1. ScZr2Co3 (space group P4/mmm, No. 123): r2SCAN average Bader charge of Sc 1.47 e, average Bader charge of Zr 1.36 e, average Bader charge of Co -1.40 e
2. Mg2TeS4 (space group Fdd2, No. 43): r2SCAN average Bader charge of Mg 1.70 e, average Bader charge of Te 1.30 e, average Bader charge of S -1.18 e
3. Zn3GeF8 (space group Cm, No. 8): r2SCAN average Bader charge of Zn 1.52 e, average Bader charge of Ge 1.55 e, average Bader charge of F -0.76 e
4. Rb2CoCl4 (space group Pnma, No. 62): r2SCAN+U+rVV10 average Bader charge of Rb 0.88 e, average Bader charge of Co 1.19 e, average Bader charge of Cl -0.74 e
5. Ba2CuAl (space group R3m, No. 160): r2SCAN+rVV10 average Bader charge of Ba 0.76 e, average Bader charge of Cu -1.30 e, average Bader charge of Al -0.23 e
6. CuAu4ZnAl2 (space group R-3m): r2SCAN average Bader charge of Cu 0.31 e, average Bader charge of Au -1.18 e, average Bader charge of Zn 0.61 e, average Bader charge of Al 1.89 e
7. Nb6SnSb (space group Pm-3, No. 200): r2SCAN average Bader charge of Nb 0.35 e, average Bader charge of Sn -0.98 e, average Bader charge of Sb -1.14 e
8. Ba2Sc2Bi2S (space group I4/mmm): r2SCAN+rVV10 average Bader charge of Ba 1.16 e, average Bader charge of Sc 1.49 e, average Bader charge of Bi -1.81 e, average Bader charge of S -1.68 e
9. Au2BiSb (space group R-3m, No. 166): r2SCAN+rVV10 average Bader charge of Au -0.60 e, average Bader charge of Bi 0.64 e, average Bader charge of Sb 0.56 e
10. Ca5Pd6Ag (space group Immm): r2SCAN average Bader charge of Ca 1.33 e, average Bader charge of Pd -1.08 e, average Bader charge of Ag -0.19 e
11. K2TcO2F4 (space group C2/m): r2SCAN average Bader charge of K 0.91 e, average Bader charge of Tc 2.68 e, average Bader charge of O -0.86 e, average Bader charge of F -0.70 e
12. BiIn2SbO8 (space group Cmmm, No. 65): r2SCAN average Bader charge of Bi 2.64 e, average Bader charge of In 2.05 e, average Bader charge of Sb 3.07 e, average Bader charge of O -1.23 e
13. NiCo4S8 (space group F-43m, No. 216): r2SCAN average Bader charge of Ni 0.61 e, average Bader charge of Co 0.76 e, average Bader charge of S -0.46 e
14. Pb4SeS3 (space group Cmmm): r2SCAN+rVV10 average Bader charge of Pb 1.03 e, average Bader charge of Se -0.95 e, average Bader charge of S -1.06 e
15. Ba2Ag5CmS6 (space group C2/m, No. 12): r2SCAN average Bader charge of Ag 0.34 e, average Bader charge of Ba 1.49 e, mean net Bader charge per curium atom 1.84 e, average Bader charge of S -1.09 e
16. C11H13NO3 (space group P21, No. 4): r2SCAN+rVV10 average Bader charge of C 0.23 e, average Bader charge of H 0.06 e, average Bader charge of O -0.97 e, average Bader charge of N -0.48 e
17. BaAg2InSn (space group Imm2): r2SCAN average Bader charge of Ba 1.29 e, average Bader charge of Ag -0.42 e, average Bader charge of In 0.04 e, average Bader charge of Sn -0.48 e
18. Y4Ni2Ge4Bi (space group C2/m, No. 12): r2SCAN average Bader charge of Y 1.61 e, average Bader charge of Ni -0.52 e, average Bader charge of Ge -1.15 e, average Bader charge of Bi -0.80 e
19. Ca2Pt7GaAs3 (space group I-4m2): r2SCAN average Bader charge of Ca 1.46 e, average Bader charge of Pt -0.54 e, average Bader charge of Ga 0.98 e, average Bader charge of As -0.04 e
20. ZrCu4Zn5 (space group P4/mmm): r2SCAN average Bader charge of Zr 1.01 e, average Bader charge of Cu -0.19 e, average Bader charge of Zn -0.05 e
21. MgNi2P (space group Cmcm, No. 63): r2SCAN average Bader charge of Mg 1.63 e, average Bader charge of Ni -0.37 e, average Bader charge of P -0.88 e
22. La4SiPTe2 (space group P2/m, No. 10): r2SCAN+rVV10 average Bader charge of La 1.59 e, average Bader charge of Si -1.91 e, average Bader charge of P -1.82 e, average Bader charge of Te -1.32 e
23. ScMn4P2 (space group P42/mnm, No. 136): r2SCAN average Bader charge of Sc 1.59 e, average Bader charge of Mn 0.33 e, average Bader charge of P -1.46 e
24. Ru3AlGe2 (space group Cmmm): r2SCAN average Bader charge of Ru -0.92 e, average Bader charge of Al 2.08 e, average Bader charge of Ge 0.35 e